crystal	symmetry	case	functional	remark	result
bare (101) surface of anatase TiO$_{2}$	-	N atom (bonded to N and O) of intact adsorbed N2O, adsorbed at a surface density of 0.86 × 10¹⁴ per cm²	r2SCAN ΔSCF on r2SCAN+rVV10 geometries	not checked against measurements; less sure, as electrons probably drifted into a level that the hole pulls down	core-level N 1s binding-energy shift (relative to N bonded to N and O in gaseous N2O) -1.30 eV; final-state (screening) part of the N 1s shift (relative to N bonded to N and O in gaseous N2O) -2.19 eV
wurtzite gallium mononitride	P6$_{3}$mc	nearest-neighbor Mg$_{Ga}$–Be$_{i}$ pair, charge +1, atom: N with 1 Be at 1.66 Å, 3 Ga at 1.99 to 2.06 Å and 1 Mg at 2.11 Å, 1.7 Å from the defect	r2SCAN ΔSCF	such values missed their lab check	N 1s core-level shift relative to the perfect crystal 0.65 eV; N 1s BE shift due to initial-state effects, relative to the perfect lattice 0.56 eV; final-state term of the N 1s CLS (referenced to the defect-free bulk) 0.09 eV
bare, unpassivated (110) NiAl	-	N atom (bonded to 2 C and Hf, and to Al of the surface) of intact adsorbed HfCp(NMe2)3, adsorbed at a surface density of 1.08 × 10¹⁴ per cm²	r2SCAN ΔSCF on r2SCAN+rVV10 geometries	not checked against measurements; the hole is probably overscreened in this small cell	core-level N 1s binding-energy shift (relative to N bonded to 2 C and Hf in gaseous HfCp(NMe2)3, a mean over 3 such atoms, after adding the adsorbate-free surface's work function) 0.78 eV; final-state (screening) part of the N 1s shift (relative to N bonded to 2 C and Hf in gaseous HfCp(NMe2)3, a mean over 3 such atoms, after adding the adsorbate-free surface's work function) -1.70 eV
(101)-oriented α-cristobalite SiO$_{2}$ with a single-silanol surface concentration of 4.9 × 10¹⁴ cm⁻²	-	N atom (in C8H21HfN2O; bonded to 2 C and Hf; one of 2 alike) of the adsorbed product of the step O-Hf(NEt2)3* + H2O → O-Hf(NEt2)2(OH)* + HNEt2 (earlier: Hf(NEt2)4 binds at O-H and loses NEt2 as HNEt2), adsorbed at a surface density of 0.61 × 10¹⁴ per cm²	r2SCAN ΔSCF on r2SCAN+rVV10 geometries	not checked against measurements; the product may have lower forms	core-level N 1s binding-energy shift relative to N bonded to 2 C and Hf in gaseous Hf(NEt2)4 0.02 eV; initial-state part of the N 1s shift (relative to N bonded to 2 C and Hf in gaseous Hf(NEt2)4) 0.42 eV
h-BN	P63/mmc	Al on B's site next to B on N's site, at the measured lattice, charge -2, atom: N with 2 B at 1.41 Å and 1 Al at 1.77 Å, 1.8 Å from the defect	r2SCAN ΔSCF	such values missed their lab check	N 1s core-level shift relative to the perfect crystal -2.79 eV; N 1s BE shift due to initial-state effects, relative to the perfect lattice -2.69 eV; final-state term of the N 1s CLS (referenced to the defect-free bulk) -0.10 eV
bare Si(100) slab with p(2×2) dimer buckling	-	N atom (in C8H24N4Ta; bonded to 2 C and Ta; one of 3 alike) of reacted Ta(NMe2)5 (split into C6H18N3Ta (on Si) and 2 × C2H6N (on Si)), adsorbed at a surface density of 0.85 × 10¹⁴ per cm²	r2SCAN ΔSCF on r2SCAN+rVV10 geometries	not checked against measurements; other products may be lower	nitrogen 1s core-level binding-energy shift relative to N bonded to 2 C and Ta in gaseous Ta[N(CH3)2]5, mean of 5 atoms of this kind 1.46 eV; initial-state component of the N 1s core-level shift (CLS) with respect to N bonded to 2 C and Ta in the free Ta(NMe2)5 molecule, averaged over the 5 such atoms 2.94 eV; ΔBE_FS(N 1s) vs. N bonded to 2 C and Ta in gas-phase Ta(N(CH3)2)5, averaged over 5 such atoms -1.48 eV
Si$_{3}$N$_{4}$ on the polar planes of Al$_{0.25}$Ga$_{0.75}$N	-	N atom (bonded to 2 Si at 1.73 to 1.74 Å and 1 Ga at 1.88 Å; 0.0 Å from the defect's centre; 1.1 Å into the amorphous Si3N4 from the interface at the metal face (0001) of Al0.25Ga0.75N) at an N dangling bond (backed by two Si and one Ga) (charge -1; 1.1 Å into the amorphous Si3N4 from the interface at the metal face (0001) of Al0.25Ga0.75N) in a stack	r2SCAN ΔSCF on HSE06 geometries	atoms' shifts narrowly missed their lab check; one small model of the interface; includes this model's interface dipole	N 1s CLS vs. the mean BE in the defect-free Al$_{0.25}$Ga$_{0.75}$N interior -1.48 eV
Si$_{3}$N$_{4}$ on the polar planes of GaN	-	N atom (bonded to 3 Ga at 1.84 to 1.85 Å; 0.0 Å from the defect's centre; 0.9 Å into the GaN from the interface at the N face (000-1) of GaN) at an N dangling bond (backed by three Ga) (charge -1; 0.9 Å into the GaN from the interface at the N face (000-1) of GaN) in a stack	PBEsol ΔSCF on HSE06 geometries	atoms' shifts narrowly missed their lab check; one small model of the interface	N 1s core-level shift relative to the same atom in the defect-free structure -2.24 eV; initial-state term of ΔE$_{B}$(N 1s) relative to the same atom in the defect-free model -1.82 eV; final-state component of the N 1s CLS vs. the same atom in the defect-free cell -0.42 eV
monoclinic hafnium(IV) oxide	P2$_{1}$/c	nearest-neighbor Nb$_{Hf}$–N$_{i}$ pair, charge 0, on the O site with 3 Hf at 2.04 to 2.14 Å, atom: N with 1 O at 1.47 Å, 1 Nb at 2.02 Å and 2 Hf at 2.17 to 2.24 Å, part of the defect	HSE06 ΔSCF on r2SCAN geometries	such values missed their lab check	ΔE$_{B}$(N 1s) relative to N_O (q = -1) 2.85 eV
clean β-Si$_{3}$N$_{4}$(10$\bar{1}$0) surface	-	N atom (bonded to 2 C and Hf; one of 2 alike) of intact adsorbed Hf(NMe2)4, adsorbed at a surface density of 0.76 × 10¹⁴ per cm²	PBEsol ΔSCF on r2SCAN+rVV10 geometries	not checked against measurements; at best metastable, as a reacted form is lower; a bond of the surface opens	N 1s binding energy shift relative to N bonded to 2 C and one Hf in gas-phase TDMAH 1.54 eV
SiO$_{2}$-on-Si$_{3}$N$_{4}$ structure	-	N atom (bonded to 3 Si at 1.68 to 1.75 Å; 2.7 Å from the defect's centre; 1.4 Å into the amorphous Si3N4 from the interface) at an N dangling bond (backed by two Si) with Se in place of the N (charge -2; 3.7 Å into the amorphous Si3N4 from the interface) in a stack	PBEsol ΔSCF on HSE06 geometries	atoms' shifts narrowly missed their lab check; one small model of the interface; atoms move off their sites	N 1s binding energy shift relative to the average inside the defect-free amorphous Si$_{3}$N$_{4}$ -2.48 eV; ΔE$_{init}$(N 1s) relative to the mean binding energy inside defect-free a-Si$_{3}$N$_{4}$ -2.55 eV; screening contribution to the N 1s binding-energy shift with respect to the average inside the a-Si$_{3}$N$_{4}$ without the defect 0.07 eV
a-Al$_{2}$O$_{3}$ (7.2 OH/nm²)	-	N atom (bonded to 2 C and W; accepting an H bond from O) of intact adsorbed W(NtBu)2(NMe2)2, adsorbed at a surface density of 0.45 × 10¹⁴ per cm²	r2SCAN ΔSCF on r2SCAN+rVV10 geometries	not checked against measurements; one small patch, and a learned potential made the glass; the surface is metastable, as it has a lower form; at best metastable, as a reacted form is lower	ΔBE(N 1s) relative to N coordinated to 2 C and one W in gaseous W(NtBu)2(NMe2)2 -0.53 eV; initial-state part of the N 1s shift (relative to N bonded to 2 C and W in gaseous W(NtBu)2(NMe2)2) 0.11 eV; final-state (screening) part of the N 1s shift (relative to N bonded to 2 C and W in gaseous W(NtBu)2(NMe2)2) -0.64 eV
clean (001) face of TiSi$_{2}$ in the C54 structure	-	N atom (bonded to 2 C and Zr, and to Ti of the surface; one of 3 alike) of intact adsorbed ZrCp(NMe2)3, adsorbed at a surface density of 0.64 × 10¹⁴ per cm²	PBEsol ΔSCF on r2SCAN+rVV10 geometries	not checked against measurements; the thin slab distorts; the surface is metastable, as it has a lower form; at best metastable, as a reacted form is lower	core-level N 1s binding-energy shift (relative to N bonded to 2 C and Zr in gaseous ZrCp(NMe2)3, a mean over 3 such atoms, after adding the adsorbate-free surface's work function) -0.22 eV
clean β-Ga$_{2}$O$_{3}$(010) surface	-	N atom (bonded to 2 C and Hf, and to Ga of the surface; N-C 1.47 to 1.48 Å, N-Hf 2.51 Å, N-surface Ga 1.94 Å; one of 2 alike) of intact adsorbed HfCp(NMe2)3, adsorbed at a surface density of 0.73 × 10¹⁴ per cm²	PBEsol ΔSCF on r2SCAN+rVV10 geometries	not checked against measurements; the surface is metastable, as it has a lower form; partly dissociated, with a bond stretched by over 18%; a bond of the surface opens	N 1s CLS referenced to N bonded to 2 C and Hf in free CpHf(NMe2)3, average of 3 like atoms 1.49 eV
(0001) face of wurtzite-structure ZnO after hydroxylation, carrying 5.6 OH bridges per nm²	-	N atom (in H3N2; bonded to 2 H and N, and to Zn of the surface; donating an H bond to O) of the adsorbed product of the step OH* + N2H4 → NHNH2* + H2O, adsorbed at a surface density of 0.92 × 10¹⁴ per cm²	PBEsol ΔSCF on r2SCAN+rVV10 geometries	not checked against measurements; the slab has an unscreened polarization field; the product may have lower forms	ΔE$_{B}$(N 1s) relative to N coordinated by 2 H and one N in N$_{2}$H$_{4}$ gas -2.54 eV
bare Al(111) slab	-	N atom (bonded to 2 C and Sn; one of 2 alike) of intact adsorbed Sn(NMe2)4, adsorbed at a surface density of 0.91 × 10¹⁴ per cm²	r2SCAN ΔSCF on r2SCAN+rVV10 geometries	not checked against measurements; partly dissociated, with a bond stretched by over 18%; at best metastable, as a reacted form is lower; a charge-transfer final state, so the main line may lie higher	vacuum-referenced N 1s binding-energy shift (using the adsorbate-free surface work function) relative to N bonded to 2 C and Sn in gaseous Sn(NMe2)4 -1.67 eV; final-state (screening) part of the N 1s shift (relative to N bonded to 2 C and Sn in gaseous Sn(NMe2)4, after adding the adsorbate-free surface's work function) -1.83 eV
a-Ta$_{2}$O$_{5}$ (4.7 OH/nm²)	-	N atom (in C4H12HfN2; bonded to 2 C and Hf; one of 2 alike) of the adsorbed product of the step O-H* + O-Hf(NMe2)3* → (O)2Hf(NMe2)2* + HNMe2 (earlier: Hf(NMe2)4 binds at O-H and loses NMe2 as HNMe2), adsorbed at a surface density of 0.79 × 10¹⁴ per cm²	HSE06 ΔSCF on r2SCAN+rVV10 geometries	not checked against measurements; one small patch, and a learned potential made the glass; the surface is metastable, as it has a lower form; the product may have lower forms	N 1s binding energy shift relative to N bonded to 2 C and one Hf in gas-phase TDMAH -0.36 eV
hydroxylated monoclinic ZrO$_{2}$($\bar{1}$11) surface (4.5 bridging OH/nm²)	-	N atom (bonded to 2 H and N; donating an H bond to O) of intact adsorbed N2H4, adsorbed at a surface density of 0.75 × 10¹⁴ per cm²	PBEsol ΔSCF on r2SCAN+rVV10 geometries	not checked against measurements	ΔE$_{B}$(N 1s) relative to N coordinated by 2 H and one N in N$_{2}$H$_{4}$ gas -1.08 eV
Al$_{2}$SiO$_{5}$ on (0001) GaN	-	N atom (bonded to 1 H at 1.01 Å and 3 Ga at 1.95 to 1.96 Å; bonded to the added H; 6.4 Å into the GaN from the interface at the N face (000-1) of GaN) at interstitial H (charge +1; 5.4 Å into the GaN from the interface at the N face (000-1) of GaN) in a stack	r2SCAN ΔSCF on HSE06 geometries	atoms' shifts narrowly missed their lab check; one small model of the interface	N 1s CLS vs. the mean BE in the defect-free GaN interior 1.31 eV
AlN(10$\bar{1}$0) surface with every topmost Al capped by one NH$_{2}$ and every topmost N by one H	-	N atom (in C2H8AlN2; bonded to 2 H and N; accepting an H bond from N) of the adsorbed product of the step N-AlEt2* + N2H4 → N-AlEt(NHNH2)* + C2H6 (earlier: AlEt3 monomer binds at N-H and loses Et as C2H6), adsorbed at a surface density of 1.08 × 10¹⁴ per cm²	PBEsol ΔSCF on r2SCAN+rVV10 geometries	not checked against measurements; the product may have lower forms	ΔE$_{B}$(N 1s) relative to N coordinated by 2 H and one N in N$_{2}$H$_{4}$ gas -1.97 eV
bare θ-TaN(0001), ending in Ta	-	N atom (in C4H12NSi; bonded to 2 C and Si, and to Ta of the surface) of reacted SiMe2(NMe2)2 (split into C4H12NSi (on Ta) and C2H6N (on Ta)), adsorbed at a surface density of 1.12 × 10¹⁴ per cm²	r2SCAN ΔSCF on r2SCAN+rVV10 geometries	not checked against measurements; the surface is metastable, as it has a lower form; other products may be lower	E$_{B}$(N 1s) + Φ(adsorbate-free surface) − E$_{B}$(N 1s, N bonded to 2 C and Si in SiMe2(NMe2)2 gas) 0.53 eV; initial-state part of the N 1s shift (relative to N bonded to 2 C and Si in gaseous SiMe2(NMe2)2, after adding the adsorbate-free surface's work function) 3.03 eV; final-state (screening) part of the N 1s shift (relative to N bonded to 2 C and Si in gaseous SiMe2(NMe2)2, after adding the adsorbate-free surface's work function) -2.50 eV
amorphous InGaZnO4 with 6.9 OH per nm²	-	N atom (bonded to H, C and Si, and to Ga of the surface) of intact adsorbed SiH2(NHtBu)2, coverage 0.43 per nm²	PBEsol ΔSCF on r2SCAN+rVV10 geometries	not checked against measurements; one small patch, and a learned potential made the glass; the surface is metastable, as it has a lower form; a bond of the surface opens	core-level N 1s binding-energy shift (relative to N bonded to H, C and Si in gaseous SiH2(NHtBu)2) 0.06 eV
bare Co(0001) slab	-	N atom (bonded to H, C and N) of intact adsorbed 1,2,4-triazole, adsorbed at a surface density of 1.19 × 10¹⁴ per cm²	RPBE ΔSCF on r2SCAN+rVV10 geometries	not checked against measurements	core-level N 1s binding-energy shift (relative to N bonded to H, C and N in gaseous triazole, after adding the adsorbate-free surface's work function) -1.69 eV
TiN(001)/m-HfO$_{2}$(010)/TiN(001) stack with 3.7 extra O atoms per nm²	-	N atom (bonded to 5 Ti at 2.09 to 2.27 Å and 1 La at 2.87 Å; bonded to the added La; in the electrode's outer plane) at La on Hf's site (2.8 Å into the monoclinic HfO2(010) from the electrode's outer plane) in a stack	LAK ΔSCF on r2SCAN geometries	atoms' shifts narrowly missed their lab check; one small model of the interface	N 1s core-level shift relative to the same atom in the defect-free structure 0.12 eV